Computed values

Compound & Symmetry & Case & Method & Remark & Result \\
\hline
SnZnSe2 & - & sheet & r²SCAN & doubtful & VBM depth below vacuum 6.47 eV \\
strontium magnesium rhenium oxide Sr2MgReO6 & #225 & at 20 GPa & SCAN & - & N(E) within ~0.2 eV of EF 0.407 states/eV per atom \\